formula & symmetry & system & theory & remark & energy of formation [eV] \\
\hline
MgCdZn2O4 & P-42m & neutral Zn vacancy, 32-atom cell, from the pure elements & HSE & doubtful: it includes the strain energy of another functional's geometry & 6.95 \\
Zn3STe2 & C222, No. 21 & neutral Te on the Zn site (next to 2 S and 2 Te), 24-atom simulation cell, with respect to the elemental phases & N12 & doubtful: it includes the strain energy of another functional's geometry & 1.67 \\
TaPtSSe3 & P3m1, No. 156 & neutral vacancy on the Se sublattice (site 3 of 3), 24-atom simulation cell, with respect to the elemental phases & r2SCAN+rVV10 & - & 1.94 \\
Sc3RhAu2 & P4/mmm, No. 123 & neutral vacancy on the Sc sublattice (next to 4 Au, 4 Rh and 6 Sc), 24-atom simulation cell, with respect to the elemental phases & HSE & doubtful: it includes the strain energy of another functional's geometry & 3.10 \\
SrPd4Si & Pmma, No. 51 & neutral vacancy on the Pd sublattice (site 1 of 3), 24-atom simulation cell, with respect to the elemental phases & GGA-PBEsol & - & 1.61 \\
Sc2Co3Si & P63/mmc & neutral Co-on-Sc antisite, 36-atom cell, from the pure elements & r²SCAN & - & 0.81 \\
Ti6AlAs2 & P31m, No. 157 & neutral Al on the As site, 27-atom simulation cell, with respect to the elemental phases & r2SCAN-L & doubtful: it includes the strain energy of another functional's geometry & 2.18 \\
Cs2KCdF6 & C2/m, No. 12 & neutral vacancy on the Cs sublattice, 30-atom simulation cell, with respect to the elemental phases & PET-OMAD-S (machine-learned potential) & doubtful & 5.91 \\
La2YIn3Te6 & C2/m, No. 12 & neutral interstitial Te, 36-atom simulation cell, with respect to the elemental phases & r2SCAN+SOC & doubtful: it includes the strain energy of another functional's geometry & 1.14 \\
HfN & P63/mmc & neutral C interstitial, 36-atom cell, N-rich & SCAN+rVV10 & doubtful: it includes the strain energy of another functional's geometry & 4.34 \\
ZrCuGaGe & P4/nmm, No. 129 & neutral vacancy on the Ge sublattice, 32-atom simulation cell, with respect to the elemental phases & GGA-PBEsol & - & 2.79 \\
HfZr2N & Immm & neutral O interstitial, 36-atom cell, from the pure elements & GGA-PBEsol & - & -5.38 \\